| formula | symmetry | theory | result |
|---|---|---|---|
| BeHI | Cmc2₁, No. 36 | r²SCAN + spin-orbit coupling | r2SCAN Eg w/ SOC 4.27 eV |
| ZnSn(BO3)2 | R-3 | DFT (r2SCAN) | pressure coefficient of the band gap dE_g/dP 47.0 meV/GPa; calculated V(dE_g/dV) -7.67 eV; incompressibility K 163 GPa |